Computed values

## hexagonal Ti (No. 194), C interstitial defect, lowest-energy site, C coordinated by 6 Ti, relative to C in diamond
r2SCAN meta-GGA results
remark: this method missed its lab check on heats of solution
heat of solution without zero-point correction: -1.95 eV

## additional copper atom in the amorphous Si2N2O matrix, q = 0, average of the lowest-energy sites of the cells
r²SCAN+rVV10 on r²SCAN geometries results
remark: not checked against measurements; a learned potential made the glass; charge or spin leaves the guest in some cells; an electronic state is unsure; the guest binds to a flaw of the glass in some cells
solution energy relative to bulk Cu: 1.95 eV
insertion energy relative to an isolated Cu atom: -2.18 eV

## extra Mg atom in hydrogenated amorphous silicon carbide (SiC:H) with 42% H, charge state q = +2, electron chemical potential at midgap, average over the cells' most stable sites
r²SCAN+rVV10 on r²SCAN geometries results
remark: not checked against measurements; the glass is a bond-switching model
solution energy relative to bulk Mg: 2.73 eV
insertion energy relative to an isolated Mg atom: 0.91 eV

## non-crystalline SiCN hydrogenated to 39 at.% H (cell formula Si36N22C28H54), one HF molecule, lowest-energy site in one cell, centered 1.76 Å from the nearest atom of the pristine glass, shortest contact H–N 1.41 Å
rev-vdW-DF2 on r²SCAN+rVV10 geometries results
remark: not checked against measurements; the glass is a bond-switching model; for the intact gas, which may also react with the glass
solution energy E_sol (gas-phase reference, negative = bound): -0.75 eV

## an extra Pb atom in fluorosilicate glass (SiOF) with 7% F, charge +2, Fermi level at mid-gap, mean over cells' lowest sites
PBEsol on r²SCAN geometries results
remark: not checked against measurements; the glass is a bond-switching model
solution energy relative to bulk Pb: 2.55 eV
insertion energy relative to an isolated Pb atom: -0.80 eV

## Ta (Im-3m), O trapped at a vacancy, O next to 5 Ta, including the vacancy's formation, O taken from O2 gas
PBEsol on rescaled r²SCAN geometries results
remark: not checked against measurements
heat of solution without zero-point correction: -1.63 eV
energy of dissolution (r2SCAN ZPVE included): -1.60 eV

## an extra Zn atom in amorphous MgAl2O4, charge +2, Fermi level at mid-gap, mean over cells' lowest sites
DD-PBE0 on r²SCAN geometries results
remark: not checked against measurements; a learned potential made the glass
insertion energy relative to an isolated Zn atom: -1.63 eV

## cubic TiN (titanium nitride) (No. 225), He trapped at a vacancy of Ti, He coordinated by 6 N, vacancy formation energy included, He referenced to He gas and removed Ti to elemental Ti
PBEsol on rescaled r²SCAN geometries results
remark: not checked against measurements
heat of solution without zero-point correction: 4.71 eV
energy of dissolution (r2SCAN ZPVE included): 4.82 eV

## AuAl2 (Fm-3m), interstitial C, most stable site, C next to 4 Al and 1 Au, C taken from diamond
r2SCAN meta-GGA results
remark: not checked against measurements
heat of solution without zero-point correction: 3.17 eV

## phosphosilicate glass (P/Si molar ratio 0.125, simulated as Si32P4O74), one CO2 molecule, lowest-energy site in one cell, centered 2.64 Å from the nearest atom of the pristine glass, shortest contact C–O 2.68 Å
PBE0-D3(BJ) on r²SCAN+rVV10 geometries results
remark: not checked against measurements; the glass is a bond-switching model
solution energy E_sol (gas-phase reference, negative = bound): -0.40 eV

## AlN (amorphous), one Ne atom, lowest-energy site in one cell, centered 2.26 Å from the nearest atom of the pristine glass, shortest contact Ne–N 2.39 Å
rev-vdW-DF2 on r²SCAN+rVV10 geometries results
remark: not checked against measurements; a learned potential made the glass
solution energy E_sol (gas-phase reference, negative = bound): 1.21 eV

## additional iron atom in the amorphous SiO2 matrix, charge state q = +3, electron chemical potential at midgap, average over the cells' most stable sites
HSE06 on r²SCAN geometries results
remark: not checked against measurements; a learned potential made the glass
insertion energy relative to an isolated Fe atom: 2.98 eV

## extra Cu atom in amorphous sp²-bonded BN, charge state q = +1, electron chemical potential at midgap, average over the cells' most stable sites
DD-PBE0 on r²SCAN geometries results
remark: not checked against measurements; the glass is a bond-switching model; the guest binds to a flaw of the glass in some cells; the glass settled further in some cells
insertion energy relative to an isolated Cu atom: -2.72 eV

## cubic Ru-Ti compound RuTi (No. 221), Co on the Ti site, rich limits from the elemental reference phases or the onset of spontaneous vacancy formation, neglecting secondary compound phases
r2SCAN meta-GGA results
remark: not checked against measurements
solution energy of Co under Ru-rich conditions, relative to bulk Co: 0.37 eV
solution energy of Co under Ti-rich conditions, relative to bulk Co: 2.07 eV

## ZrB2 (P6/mmm), Co on Zr's site, rich limits set by the pure elements or spontaneous vacancies, ignoring other compounds
RPBE on r²SCAN geometries results
remark: not checked against measurements; may not be converged with the cell's size
solution energy of Co under Zr-rich conditions, relative to bulk Co: 4.44 eV
solution energy of Co under B-rich conditions, relative to bulk Co: 1.45 eV

## hexagonal Ti5Si3 (titanium silicide) (No. 193), Pt on the Si site
r2SCAN meta-GGA results
remark: not checked against measurements; a lower electronic state may exist
E_sol(Pt), μ_Pt = E_bulk(Pt), μ_Si = E_bulk(Si): 0.45 eV

## amorphous SiO2 with one OH group per six Si atoms (Si36O75H6 model), one Xe atom, lowest-energy site in one cell, centered 3.08 Å from the nearest atom of the pristine glass, shortest contact Xe–O 3.21 Å
r²SCAN+rVV10 results
remark: not checked against measurements; the glass is a bond-switching model
solution energy E_sol (gas-phase reference, negative = bound): -0.09 eV
ZPE correction to the solution energy: 0.01 eV

## tetragonal TiAlN2 (titanium aluminum nitride) (No. 141), Sn on the Al site, atomically ordered alloy
PBEsol on r²SCAN geometries results
remark: not checked against measurements
E_sol(Sn), μ_Sn = E_bulk(Sn), μ_Al = E_bulk(Al): 5.42 eV

## trigonal Nb2N (niobium nitride) (No. 162), Ni on the Nb site, rich limits from the elemental reference phases or the onset of spontaneous vacancy formation, neglecting secondary compound phases
PBEsol on r²SCAN geometries results
remark: not checked against measurements
solution energy of Ni under Nb-rich conditions, relative to bulk Ni: 2.40 eV
solution energy of Ni under N-rich conditions, relative to bulk Ni: 0.79 eV

## cubic CoSi2 (cobalt silicide) (No. 225), Ru on the Si site, rich limits from the elemental reference phases or the onset of spontaneous vacancy formation, neglecting secondary compound phases
RPBE on r²SCAN geometries results
remark: not checked against measurements
solution energy of Ru under Co-rich conditions, relative to bulk Ru: 0.07 eV
solution energy of Ru under Si-rich conditions, relative to bulk Ru: 0.69 eV

## porous OSG (SiCOH) network of composition Si27C18O45H54 with three Si atoms for every two methyl groups, one N2 molecule, lowest-energy site in one cell, centered 2.96 Å from the nearest atom of the pristine glass, shortest contact N–H 2.82 Å
PBE0-D3(BJ) on r²SCAN+rVV10 geometries results
remark: not checked against measurements; the glass is a bond-switching model
solution energy E_sol (gas-phase reference, negative = bound): -0.20 eV

## hexagonal Ru (No. 194), substitutional Co dopant
optB86b-vdW on r²SCAN geometries results
remark: not checked against measurements
solution energy of Co relative to bulk Co: 0.38 eV

## Ga2O3 (amorphous), one He atom, lowest-energy site in one cell, centered 2.44 Å from the nearest atom of the pristine glass, shortest contact He–Ga 2.46 Å
PBE0-D3(BJ) on r²SCAN+rVV10 geometries results
remark: not checked against measurements; a learned potential made the glass
solution energy E_sol (gas-phase reference, negative = bound): 0.27 eV

## single In interstitial in amorphous SiO2 containing one OH group for every six Si atoms, charge state q = +3, electron chemical potential at midgap, average over the cells' most stable sites
r²SCAN+rVV10 on r²SCAN geometries results
remark: not checked against measurements; the glass is a bond-switching model; the glass settled further in some cells
solution energy relative to bulk In: 5.54 eV
insertion energy relative to an isolated In atom: 2.89 eV